Computed values

ordered PbS₀.₂₅Se₀.₇₅ (#11)
functional: HSE06
calculated lowest direct band-gap energy E_dir: 0.788 eV

titanium aluminum nitride TiAlN (#119), (100) surface, 8.3 Å slab
functional: PBEsol
surface energy σ: 1.23 J m⁻²

Zr3Pd4P4 (Immm)
functional: r2SCAN+SOC
density of states within about 0.4 eV of the Fermi energy: 0.364 states/eV per atom

MgZn3SeTe3 (Cm)
functional: PBEsol
calculated largest gap near E_F: 0.989 eV
calculated E_gap (HOMO-LUMO): 0.989 eV

boron monoselenide (#42)
functional: revTPSS
remark: doubtful: it includes the strain energy of another functional's geometry
formation energy per atom: -0.14 eV atom⁻¹

stannite-type CuMn2InSe4 (I-42m), Ag substituting for Mn, 1 in 8
functional: HSE06
calculated largest gap near E_F: 1.258 eV
calculated E_gap (HOMO-LUMO): 0.000 eV
total spin magnetic moment of the cell: 4 Bohr magnetons
maximum site-projected spin moment: 4.444 Bohr magnetons

intermetallic Pd₂AgSn₄ (#166), (101̄1) surface, 3.7 Å slab
functional: r²SCAN
work function Φ: 4.36 eV

intermetallic CaPdCd (#62), neutral Ca-on-Cd antisite, 24-atom host supercell
functional: r2SCAN+D3(BJ)
density of states within about 0.4 eV of the Fermi energy: 0.409 states/eV per atom

ordered CdAs₁.₇₅P₀.₂₅ (#1)
functional: r²SCAN
volume: 27.0 Å³/atom

tin monosulfide (#129), (001) surface, 11.8 Å slab
functional: HISS
E_vac − E_CBM: 3.26 eV
experiment: SnS (Pnma): electron affinity = 3.65 eV (single crystal, 300 K, XPS and IPES)

magnesium tin antimonide MgSnSb (#1), neutral Sn monovacancy (site 2 of 2), 24-atom cell, μ_i = μ_i(pure element)
functional: SevenNet-0 (machine-learned potential)
remark: doubtful
formation energy E_f: 1.07 eV

intermetallic LaY₅Al₄ (#123), (101) surface, 10.5 Å slab
functional: HSE06
calculated E_g: 0.00 eV

potassium palladium cobalt sulfide K₂Pd₂CoS₄ (#69), (110) surface, 7.9 Å slab
functional: r²SCAN
surface energy σ: 0.77 J m⁻²

Rb3TaSe2Po2 (Fmm2), (110) surface, 12.7 Å film
functional: HSE06
average distance from each atom to its closest neighbor: 2.866 angstrom
z_max − z_min of the slab's atomic positions: 11.60 angstrom
shortest interatomic distance d_min: 2.355 angstrom

intermetallic FePd₅ (#65), (010) surface, 22.9 Å slab
functional: HSE06
work function Φ: 4.83 eV

manganese chromium silicide Mn₃Cr₈Si₅ (#221)
functional: PBEsol
remark: doubtful
density of states within about 0.4 eV of the Fermi energy: 1.121 states/eV per atom
spin polarisation in the vicinity of the Fermi level: -38.61 %
maximum site-projected spin moment: 1.978 Bohr magnetons

intermetallic Ti₈CdCu₃ (#12)
functional: optB88-vdW
density of states within about 0.4 eV of the Fermi energy: 0.943 states/eV per atom

BeCd3Te4 (I-42m), Au substituting for Cd (site 1 of 2), 1 in 15
functional: r²SCAN
remark: doubtful: the moment doesn't fit the electron count, so bands are partly filled on this k-mesh
total spin magnetic moment of the cell: 0.751 Bohr magnetons
maximum site-projected spin moment: 0.136 Bohr magnetons

As2OS2 (P1), sheet, 2 layers
functional: r2SCAN-L
valence band maximum below the vacuum level: 5.66 eV

Ga₂AlN₂As (#44), substitutional Mg on the Al site, substituted fraction x = 1/5
functional: mBEEF
density of states within about 0.4 eV of the Fermi energy: 0.097 states/eV per atom

ordered Cd₀.₅Zn₀.₅S (#8), (010) surface, 3.9 Å slab
functional: PBEsol
surface energy σ: 0.38 J m⁻²

ruthenium diboride (#59), substitutional S on the B site, substituted fraction x = 1/16
functional: r²SCAN
density of states within about 0.4 eV of the Fermi energy: 0.249 states/eV per atom

intermetallic ZrNbW₄ (#216), substitutional Fe on the W site, substituted fraction x = 1/16
functional: OFR2
density of states within about 0.4 eV of the Fermi energy: 0.716 states/eV per atom

zircon-type BVO, substitutional Co on the Bi site, doped with 12.5% cobalt
functional: HSE06
lattice parameter a: 7.207 angstrom
unit-cell edge length c: 6.447 angstrom
relative change in volume per atom: -2.232 %